Simulation summary

According to r²SCAN+rVV10, MgNiFeSnSe4 (No. 59) has a density of 5.48 g/cm³, an energy above competing phases of 94 meV/atom, a cohesive energy of 3.82 eV/atom and a states at Fermi level of 0.64 per eV per atom.

According to r2SCAN, Sr2SnWO6 (No. 14) has a density of 6.52 g/cm³, an energy above competing phases of 170 meV/atom and a cohesive energy of 5.69 eV/atom.

At the r²SCAN+U level, Co2O(AsO4) (No. 15) shows a density of 4.87 g/cm³ and an energy above competing phases of 56 meV/atom.

At the r²SCAN+U level, BeMnCrO4 (No. 14) shows a density of 4.59 g/cm³ and an energy above competing phases of 9 meV/atom.

According to r²SCAN+rVV10, BiCuTiO4 (No. 7) has a density of 7.04 g/cm³, an energy above competing phases of 57 meV/atom and a cohesive energy of 5.31 eV/atom.

At the r2SCAN level, U2VIr3 (No. 194) shows a density of 17.42 g/cm³, a cohesive energy of 6.86 eV/atom and a states at Fermi level of 0.969 per eV per atom.

According to r2SCAN, Zr7C2 (No. 164) has a density of 6.28 g/cm³, an energy above competing phases of 26 meV/atom, a cohesive energy of 6.59 eV/atom and a states at Fermi level of 0.57 per eV per atom.

According to r2SCAN, Ti3B2 (C2/m) has a density of 4.57 g/cm³, an energy above competing phases of 19 meV/atom, a cohesive energy of 5.98 eV/atom and a states at Fermi level of 0.50 per eV per atom.